{"compound": "Hf₀.₅Zr₀.₅O₂ (polar orthorhombic Pca2₁) doped with Ga on 6.25% of the cation sublattice and charge-balanced by vacancies on 1.56% of O sites", "system": "(001) film at 0% biaxial strain, one quasi-random Hf15Zr15Ga2O63 cell, single domain, axis 1 the long one and 3 along the polarization as counted from fluorite", "method": "DFT-LDA", "remark": "not checked against measurements", "d33,f (clamped film, out-of-plane) [pm/V]": -3.07}
{"compound": "Σ11 (77-1)/(-5-57)[1-10] asymmetric tilt grain boundary in diamond-cubic C", "method": "DFT (PBEsol)", "remark": "not checked against measurements; a lower structure may exist", "work of separation [J m⁻²]": 7.30}
{"compound": "wurtzite GaN with 4.17% Zn on the cation sublattice and 4.17% O on the anion sublattice", "system": "stress-free, one quasi-random Ga46Zn2N46O2 cell, single domain", "method": "r2SCAN meta-GGA", "remark": "the same calculation in r2SCAN+rVV10 missed its lab check", "piezoelectric charge coefficient (d33) [pm/V]": 2.6, "piezoelectric charge coefficient (d31) [pm/V]": -1.3, "piezoelectric charge coefficient (d15) [pm/V]": -3.0, "d33,f with in-plane substrate clamping, along c [pm/V]": 1.92}
{"compound": "LiNbO3-type lithium tantalate", "system": "substitutional In impurity at the Ta site, in the growth that favours it most, with chemical potentials relative to the elements of -2.98 eV for In and -8.51 eV for Ta", "method": "r2SCAN with HSE06 band edges + a polaron self-interaction correction", "remark": "not checked against measurements", "energy of formation for net charge -1 with the electron chemical potential at the VBM [eV]": 4.95}
{"compound": "fcc Cu(111) / 4 atomic planes of fcc Al(111) / fcc Cu(111) junction", "system": "listed from the bottom up, matched at 9:7:9 surface cells, strained by up to 1%, each crystal's close-packed rows turned from the last one's by 19° then 19°, the two leads aligned", "method": "DFT (PBEsol)", "remark": "the same calculation in r2SCAN missed its lab check; an idealized interface", "Wad (Al/upper Cu) [J m⁻²]": 2.70}
{"compound": "a-In-Zn-O (cation ratio In:Zn = 1:2)", "system": "Zn atom (bonded to 4 O; 3.91 Å from the defect) at interstitial H (charge -1; as a hydroxyl; nearest metals Zn at 2.3 Å, Zn at 2.4 Å, Zn at 2.5 Å, In at 2.8 Å and Zn at 3.0 Å)", "method": "HSE06 on r2SCAN geometries", "remark": "such values missed their lab check; a learned potential made the glass; metals trap two of the electrons, and in HSE06 such forms are almost never as stable as charge +1", "C_Q(⁶⁷Zn) [MHz]": 23.7}
{"compound": "gaseous Ga2(C2H7N2)2H4 in the saturated vapor over solid Ga2(C2H7N2)2H4 (C2H7N2 has SMILES CN(C)[NH-])", "system": "molecular crystal, space group Cc, 2 formula units per primitive cell", "method": "PBE0-D4//rev-vdW-DF2", "remark": "the same calculation in rev-vdW-DF2 missed its lab check on differences between like compounds; melting and decomposition are ignored; this method overstates metal-organics' vapor pressures, on average over tenfold", "mole fraction in the saturated vapor at a total pressure of 1 Torr": 1}
{"compound": "a-InGaZnO (In:Ga:Zn = 1:2:1)", "system": "O atom (bonded to 1 In and 2 Ga; 1.82 Å from the defect) at interstitial H (charge -1; as a hydroxyl; nearest metals Ga at 2.5 Å, Ga at 2.6 Å, Zn at 2.6 Å, In at 2.8 Å and Ga at 2.8 Å)", "method": "r2SCAN meta-GGA", "remark": "such values missed their lab check; a learned potential made the glass; it may ionize in a larger cell; metals trap two of the electrons, and in HSE06 such forms are almost never as stable as charge +1", "¹⁷O quadrupolar coupling constant C_Q [MHz]": 4.00, "asymmetry parameter of the nuclear quadrupole interaction": 0.54}